First-principles data

When Hf₂GeSiO₈ (No. 82) is calculated with DFT (PBE), the crystal density is 7.932 g/cm³, the average nearest-neighbor distance is 1.798 angstrom, the lattice constant a is 4.819 angstrom and the ⟨d_NN⟩ (Hf site, 8-fold coordination) is 2.204 angstrom. When antifluorite Rb2S (Fm-3m) is calculated with DFT (PBEsol), the VRH shear modulus G is 8.03 GPa, the Hill-averaged Young's modulus is 20.92 GPa, the elastic tensor component C11 is 31.35 GPa, the elastic tensor component C12 is 10.80 GPa and the elastic tensor component C44 is 6.81 GPa.